First-principles data

| crystal | symmetry | case | method | remark | maximum zone-center phonon frequency (no LO-TO splitting) [cm^-1] |
|---|---|---|---|---|---|
| BiCo4In4Sb3 | P-43m | uniaxial [110] strain of +2%, laterally clamped | DFT (PBEsol) | without LO-TO splitting | 193 |